Calculated properties

GaAs0.4375Sb0.5625/In0.75Al0.25As, strained to InP (001) by HSE06 + spin-orbit coupling -> ΔEc (In0.75Al0.25As relative to GaAs0.4375Sb0.5625) -0.323 eV, ΔEv (GaAs0.4375Sb0.5625 relative to In0.75Al0.25As) 0.509 eV, calculated band gap of GaAs0.4375Sb0.5625 0.693 eV, calculated band gap of In0.75Al0.25As 0.878 eV